Computed values

Co2Pd3Zn8 in I-43m, No. 217
functional: PBE
highest spin magnetic moment among all atomic sites: 0.630 μ_B

IrCu3 in Cmmm, No. 65, external pressure of 8 GPa
functional: r2SCAN
density of electronic states g(E) within roughly 0.2 eV on either side of the Fermi level: 0.516 states/eV per atom
average electron speed at the Fermi level: 5.466 10⁵ m/s